Mo3TiNa2O12 in #146 by r²SCAN, an upper bound -> depth of the polar well 42.8 meV per atom, barrier to reversing the polarisation 42.8 meV per atom
W2O3SBr4 in Cm by r²SCAN+rVV10 -> depth of the polar well 49.1 meV per atom
rhombohedral CsGeCl3 in R3m by r²SCAN+rVV10 -> depth of the polar well 19.7 meV per atom, barrier to reversing the polarisation 19.7 meV per atom